- Zn₅Mg₃Se₄Te₄ [Pm, no. 6], cadmium substitutional on zinc (Cd_Zn) (site 1 of 5), 1 in every 10 substituted: RS-DDH+SOC calculated largest energy gap near the Fermi level 1.991 eV, calculated gap between the highest occupied and lowest unoccupied levels 1.991 eV
- Ba5Sr4Mg [P4/mmm], (110) surface, 6.1 Å film: HSE06 (remark: doubtful: it includes the strain energy of another functional's geometry) specific surface energy 0.3 J/m^2
- Ta8Ni [I4/mmm], (110) surface, 6.7 Å film: r²SCAN specific surface energy 2.8 J/m^2
- ordered InP₀.₇₅Sb₀.₂₅ [R3m, no. 160], (11-20) slab, t_film = 10.7 Å: PBEsol specific surface energy 0.5 J/m^2